Computed values

LuBiO4 (C2/c) by r2SCAN shifted to the HSE06 gap => theoretical absorption threshold measured from the band-gap energy 0.12 eV, lowest photon energy with direct absorption coefficient α_dir ≥ 10 μm⁻¹ 2.89 eV, direct contribution to the absorption coefficient at 589 nm 0.00 per μm, ideal solar cell efficiency for a 0.5 μm thick absorber with direct absorption only 17.7 %